Computed values

Compound; Symmetry; Method; Result
monoclinic Hf2ZrO; #9; r²SCAN; "product of λ and the phonons' mean square energy in r2SCAN 104 meV²; logarithmic mean energy of the phonons that couple in r2SCAN 16.5 meV"
orthorhombic Tm3Ni2Ga9; #71; r²SCAN; "density 8.80 g/cm³; energy above competing phases 5 meV/atom; states at Fermi level 0.30 per eV per atom"